First-principles data

At the r2SCAN level, BeAs<sub>2</sub> (space group P2<sub>1</sub>/c) shows a rms displacement along one axis at 298 K (Be) of 0.090 Å and a rms displacement along one axis at 298 K (As) of 0.077 Å.